Calculated properties

Task: estimate the r2SCAN+rVV10 result for trigonal TaNb2Te4S2 (P3m1).
Answer: computed band gap Eg 0.00 eV

Task: estimate the DFT (r2SCAN) result for tetragonal CaSn2Ge (P4/mmm).
Answer: orbital-resolved DOS at EF for Ca 3d (eV⁻¹ per Ca atom) 0.20, orbital-resolved DOS at EF for Sn 5s (eV⁻¹ per Sn atom) 0.041, orbital-resolved DOS at EF for Sn 5p (eV⁻¹ per Sn atom) 0.21, orbital-resolved DOS at EF for Ge 4s (eV⁻¹ per Ge atom) 0.026 and orbital-resolved DOS at EF for Ge 4p (eV⁻¹ per Ge atom) 0.39

Q: What does DFT (r2SCAN) give for G-phase Zr6Ni7Al16?
A: The modulus of rigidity (G) is 101 GPa, the Young's modulus of elasticity is 244 GPa, the Poisson's ratio is 0.21, the theoretical density is 5.32 g/cm³, the incompressibility K is 142 GPa and the universal elastic anisotropy index is 0.11.

Task: estimate the hybrid DFT (HSE06) result for cubic Ba2MnZrO6 (Fm-3m).
Answer: computed minimum direct energy gap 3.48 eV